Compound	Symmetry	System	Functional	Surface energy [J/m2]
orthorhombic indium vanadate(010) surface	-	terminated by a half layer of In over 2 O	r2SCAN	0.87
6H-perovskite Ba$_{3}$CaO$_{9}$Ru$_{2}$(0001) surface	-	terminated by a half layer of Ca over 3 O	r2SCAN	1.07
P$_{3}$Sr(001) surface	#12	terminated by Sr over 3 P	r2SCAN	0.49
Sc2Mo3Si4	Pnma	(100) surface, ending in half a plane of Sc over Si, Mo3Si2, Si, Si, Mo3Si2, Si, 4 Sc and Si	r2SCAN	2.29
AuGa$_{2}$Ti(001) surface	#123	terminated by a half layer of Ga over TiAu	r2SCAN	1.58
EuSi6	Cmcm	(100) surface, ending in EuSi6 over EuSi6	r2SCAN	0.88
P$_{2}$Sr(010) surface	#14	terminated by a half layer of Sr over P	r2SCAN	0.59
ordered RhIn$_{0.75}$Ga$_{0.25}$(100) surface	#123	terminated by a half layer of Rh over In$_{3}$Ga	r2SCAN	1.76
MgB2S4O16	C2/c	(20-1) surface, ending in 2 O over O	r2SCAN	0.40
β-RbMnCl$_{3}$·2H$_{2}$O(001) surface	-	terminated by H over Cl	r2SCAN+U	0.16
Zr2Sb	I4/mmm	(110) surface, ending in half a plane of Zr over ZrSb	r2SCAN	1.38
K$_{4}$P$_{2}$S$_{6}$·4H$_{2}$O(011) surface	#14	terminated by H over O	r2SCAN	0.21
antimony sulfide(21-1) surface	#11	terminated by Sb$_{2}$S$_{3}$ over Sb$_{2}$S$_{3}$	r2SCAN+rVV10	0.29
vacancy-ordered double perovskite cesium hexachlorotellurate(111) surface	-	terminated by CsCl$_{3}$ over Te	r2SCAN+rVV10	0.16
ordered In$_{0.5}$Al$_{0.5}$Bi(101) surface	#122	terminated by a half layer of Bi over In	r2SCAN+rVV10	0.57
Cu3Sn	Pm-3m	(111) surface, ending in Cu3Sn over Cu3Sn	r2SCAN	0.78
Sn$_{2}$TmZn(001) surface	#129	terminated by a half layer of Sn over Tm	r2SCAN	0.99
thallium lead iodide(010) surface	#63	terminated by a half layer of Tl over 2 I	r2SCAN+rVV10	0.24
Fe$_{3}$O$_{12}$P$_{3}$Sr(011) surface	#74	terminated by Sr over 2 O, a half layer of Fe, O and 2 P	r2SCAN+U	0.87
C$_{2}$H$_{6}$K$_{3}$O$_{8}$P(1-10) surface	#2	terminated by H (out of HO) over a half layer of H$_{2}$O$_{2}$, O (out of HO), H (out of HO), K, a half layer of H$_{2}$O$_{2}$, KH, O (out of HO) and O	r2SCAN+rVV10	0.38
Ag$_{2}$Cr$_{2}$MnSe$_{6}$(010) surface	#12	terminated by CrSe$_{2}$ over Ag	r2SCAN	0.80
Al$_{3}$FeGe$_{2}$La$_{3}$(10-10) surface	#189	terminated by La over Ge	r2SCAN	1.05
VCrB3	Cmcm	(131) surface, ending in B over CrB2	r2SCAN	2.55
bcc barium metal(211) surface	-	terminated by Ba over Ba	r2SCAN	0.40
O$_{4}$VW(110) surface	#109	terminated by 2 O over VW	r2SCAN+U	1.26
AgSeY$_{2}$(110) surface	#63	terminated by Ag over Y	r2SCAN	1.10
antimony(V) oxide(110) surface	#15	terminated by O over SbO	r2SCAN	1.11
La6Mg5Ga	Cmmm	(010) surface, ending in Mg over Mg and 2 La	r2SCAN	0.79
strontium scandate(130) surface	#63	terminated by SrO over 2 O	r2SCAN	0.91
RbHgSbSe3	P21/c	(010) surface, ending in half a plane of Hg over RbSe	r2SCAN+rVV10	0.49
cesium tetrathiotungstate(100) surface	#62	terminated by CsS$_{2}$ over S, a half layer of W and CsS	r2SCAN+rVV10	0.33
PbTe3	P4/nmm	(110) surface, ending in PbTe3 over PbTe3	r2SCAN+rVV10	0.25